Calculated properties

formula  system  functional  remark  result
amorphous mixed oxide of indium, gallium and zinc in the atomic proportions 1:2:1  Ga atom (bonded to 4 O; 3.33 Å from the defect) at an O vacancy (charge +2; the missing O was bonded to 2 In, 1 Ga and 1 Zn; nearest metals Ga at 2.1 Å, In at 2.3 Å, Zn at 2.6 Å, In at 3.1 Å and Zn at 3.3 Å)  HSE06 on r²SCAN geometries  such values missed their lab check; a learned potential made the glass  ⁷¹Ga quadrupole coupling constant (C_Q) 14.5 MHz
indium gallium oxide (amorphous, 3 In per 1 Ga)  Ga atom (bonded to 5 O; 3.25 Å from the defect) at interstitial H (charge -1; as H on metal; nearest metals In at 1.9 Å, In at 1.9 Å, In at 2.4 Å, In at 3.1 Å and In at 3.2 Å)  r2SCAN  such values missed their lab check; a learned potential made the glass; usually not the lowest form at this charge  ⁷¹Ga quadrupole coupling constant (C_Q) -13.8 MHz; asymmetry η_Q of the quadrupole coupling tensor 0.83
amorphous Ga-Zn oxide (Ga:Zn = 1:1)  Ga atom (bonded to 4 O; 3.97 Å from the defect) at interstitial H (charge +1; as a hydroxyl; nearest metals Ga at 2.4 Å, Zn at 2.6 Å, Zn at 2.6 Å, Ga at 2.6 Å and Zn at 2.7 Å)  r2SCAN  such values missed their lab check; a learned potential made the glass  ⁷¹Ga quadrupole coupling constant (C_Q) -6.0 MHz; asymmetry η_Q of the quadrupole coupling tensor 0.78
amorphous In-Ga-Zn oxide (In:Ga:Zn = 1:4:1)  Ga atom (bonded to 5 O; 2.92 Å from the defect) at an O vacancy holding one H (charge +1; as H on metal; the missing O was bonded to 2 Ga; nearest metals Ga at 1.8 Å, Ga at 2.4 Å, Zn at 2.7 Å, Ga at 2.9 Å and Zn at 3.0 Å)  r2SCAN  such values missed their lab check; a learned potential made the glass  ⁷¹Ga quadrupole coupling constant (C_Q) -28.7 MHz; asymmetry η_Q of the quadrupole coupling tensor 0.84
indium gallium oxide (amorphous, 1 In per 5 Ga)  Ga atom (bonded to 5 O; 2.52 Å from the defect) at interstitial H (charge +1; as a hydroxyl; nearest metals Ga at 2.4 Å, Ga at 2.5 Å, Ga at 2.9 Å, In at 3.0 Å and Ga at 3.1 Å)  r2SCAN  such values missed their lab check; a learned potential made the glass; includes a lasting rearrangement of the glass  ⁷¹Ga quadrupole coupling constant (C_Q) 22.2 MHz; asymmetry η_Q of the quadrupole coupling tensor 0.30
indium gallium oxide (amorphous, 2 In per 1 Ga)  Ga atom (bonded to 5 O; 2.82 Å from the defect) at interstitial H (charge -1; as a hydroxyl; nearest metals Ga at 2.5 Å, In at 2.6 Å, In at 2.7 Å, Ga at 2.8 Å and In at 3.5 Å)  r2SCAN  such values missed their lab check; a learned potential made the glass; it may ionize in a larger cell; metals trap two of the electrons, and in HSE06 such forms are almost never as stable as charge +1; the sign means little, as η is near 1  ⁷¹Ga quadrupole coupling constant (C_Q) 13.9 MHz; asymmetry η_Q of the quadrupole coupling tensor 0.93
indium gallium oxide (amorphous, 1 In per 2 Ga)  Ga atom (bonded to 4 O at 1.85 to 1.88 Å) (the lower in coupling of 2 such), defect-free, melt-quenched sample 3  HSE06 on r²SCAN geometries  such values missed their lab check; a learned potential made the glass  ⁷¹Ga quadrupole coupling constant (C_Q) -23.3 MHz
amorphous Ga2O3  Ga atom (bonded to 5 O; 3.97 Å from the defect) at an O vacancy holding two H (charge +2; as one H on metal and a hydroxyl; the missing O was bonded to 3 Ga; nearest metals Ga at 1.8 Å, Ga at 1.8 Å, Ga at 2.3 Å, Ga at 2.9 Å and Ga at 3.3 Å)  LAK on r²SCAN geometries  such values missed their lab check; a learned potential made the glass  ⁷¹Ga quadrupole coupling constant (C_Q) 19.6 MHz
amorphous mixed oxide of indium, gallium and zinc in the atomic proportions 1:1:2  Ga atom (bonded to 5 O at 1.87 to 2.06 Å), defect-free, melt-quenched sample 8  r2SCAN  such values missed their lab check; a learned potential made the glass  ⁷¹Ga quadrupole coupling constant (C_Q) -5.0 MHz; asymmetry η_Q of the quadrupole coupling tensor 0.46
amorphous InGaZnO₄ generated with a cooling rate of 3 K/ps  Ga atom (bonded to 4 O and 1 H; to 4 O without the defect; 1.74 Å from the defect) at interstitial H (charge -1; as H on metal; nearest metals Zn at 1.6 Å, Ga at 1.7 Å, Zn at 3.0 Å, Ga at 3.2 Å and In at 3.3 Å)  HSE06 on r²SCAN geometries  such values missed their lab check; a learned potential made the glass; usually not the lowest form at this charge; the sign means little, as η is near 1  ⁷¹Ga quadrupole coupling constant (C_Q) -13.8 MHz
amorphous mixed oxide of indium, gallium and zinc in the atomic proportions 3:2:1  Ga atom (bonded to 5 O; 2.93 Å from the defect) at interstitial H (charge -1; as H on metal; nearest metals In at 1.8 Å, Ga at 2.4 Å, Ga at 2.9 Å, In at 2.9 Å and Zn at 3.0 Å)  r2SCAN  such values missed their lab check; a learned potential made the glass; usually not the lowest form at this charge  ⁷¹Ga quadrupole coupling constant (C_Q) 12.6 MHz; asymmetry η_Q of the quadrupole coupling tensor 0.67
amorphous In-Ga-Zn oxide (In:Ga:Zn = 1:3:6)  Ga atom (bonded to 4 O; 3.65 Å from the defect) at interstitial H (charge -1; as a hydroxyl; nearest metals Zn at 2.5 Å, Ga at 2.5 Å, Zn at 2.5 Å, Ga at 2.7 Å and Zn at 3.0 Å)  HSE06 on r²SCAN geometries  such values missed their lab check; a learned potential made the glass; metals trap two of the electrons, and in HSE06 such forms are almost never as stable as charge +1; includes a lasting rearrangement of the glass  ⁷¹Ga quadrupole coupling constant (C_Q) -11.4 MHz
indium gallium oxide (amorphous, 1 In per 1 Ga)  Ga atom (bonded to 4 O; 3.42 Å from the defect) at an O vacancy holding two H (charge +2; as one H on metal and a hydroxyl; the missing O was bonded to 2 In and 2 Ga; nearest metals Ga at 2.0 Å, In at 2.3 Å, Ga at 2.3 Å, In at 3.0 Å and In at 3.3 Å)  LAK on r²SCAN geometries  such values missed their lab check; a learned potential made the glass  ⁷¹Ga quadrupole coupling constant (C_Q) -16.1 MHz
gallium zinc oxide (amorphous, 5 Ga per 1 Zn)  Ga atom (neighbours O at 1.87, 1.88, 1.90 and 1.92 Å; nearest metal Ga at 2.94 Å; 2.16 Å from the defect) at an O vacancy (charge +2; the missing O was bonded to 3 Ga; nearest metals Ga at 1.9 Å, Ga at 2.2 Å, Ga at 2.3 Å, Ga at 3.0 Å and Ga at 3.5 Å)  LAK on r²SCAN geometries  such values missed their lab check; a learned potential made the glass  ⁷¹Ga quadrupole coupling constant (C_Q) 30.9 MHz; asymmetry η_Q of the quadrupole coupling tensor 0.12
gallium zinc oxide (amorphous, 2 Ga per 1 Zn)  Ga atom (bonded to 4 O at 1.81 to 1.94 Å) (the lower in coupling of 2 such), defect-free, melt-quenched sample 7  r2SCAN  such values missed their lab check; a learned potential made the glass  ⁷¹Ga quadrupole coupling constant (C_Q) 18.4 MHz; asymmetry η_Q of the quadrupole coupling tensor 0.53
amorphous In-Ga-Zn oxide (In:Ga:Zn = 10:1:1)  Ga atom (neighbours O at 1.85, 1.85, 2.03 and 2.13 Å; H at 1.64 Å; nearest metal In at 3.03 Å; 1.64 Å from the defect) at an O vacancy holding one H (charge +1; as H on metal; the missing O was bonded to 3 In and 1 Ga; nearest metals Ga at 1.8 Å, In at 2.2 Å, In at 2.5 Å, In at 2.8 Å and In at 3.6 Å)  r2SCAN  such values missed their lab check; a learned potential made the glass; the structure isn't a minimum in HSE06  ⁷¹Ga quadrupole coupling constant (C_Q) 17.1 MHz; asymmetry η_Q of the quadrupole coupling tensor 0.46
amorphous In-Ga-Zn oxide (In:Ga:Zn = 2:3:1)  Ga atom (neighbours O at 1.81, 1.84, 1.84 and 1.94 Å; nearest metal Ga at 2.71 Å; 2.72 Å from the defect) at an O vacancy (charge +2; the missing O was bonded to 2 Ga and 1 Zn; nearest metals Zn at 2.2 Å, In at 2.5 Å, Ga at 2.7 Å, Ga at 3.0 Å and Zn at 3.2 Å)  HSE06 on r²SCAN geometries  such values missed their lab check; a learned potential made the glass  ⁷¹Ga quadrupole coupling constant (C_Q) 22.0 MHz; asymmetry η_Q of the quadrupole coupling tensor 0.04
amorphous mixed oxide of indium, gallium and zinc in the atomic proportions 1:3:2  Ga atom (bonded to 5 O; 2.68 Å from the defect) at interstitial H (charge -1; as a hydroxyl; nearest metals Ga at 2.5 Å, Zn at 2.5 Å, Zn at 2.6 Å, Ga at 2.7 Å and In at 2.9 Å)  r2SCAN  such values missed their lab check; a learned potential made the glass; metals trap two of the electrons, and in HSE06 such forms are almost never as stable as charge +1; includes a lasting rearrangement of the glass  ⁷¹Ga quadrupole coupling constant (C_Q) 15.6 MHz; asymmetry η_Q of the quadrupole coupling tensor 0.54
amorphous Ga-Zn oxide (Ga:Zn = 1:2)  Ga atom (bonded to 5 O at 1.84 to 2.12 Å), defect-free, quenched sample 4  HSE06 on r²SCAN geometries  such values missed their lab check; a learned potential made the glass  ⁷¹Ga quadrupole coupling constant (C_Q) -11.6 MHz
amorphous mixed oxide of indium, gallium and zinc in the atomic proportions 1:1:4  Ga atom (bonded to 5 O at 1.87 to 2.15 Å), defect-free, melt-quenched sample 6  r2SCAN  such values missed their lab check; a learned potential made the glass  ⁷¹Ga quadrupole coupling constant (C_Q) 11.6 MHz; asymmetry η_Q of the quadrupole coupling tensor 0.36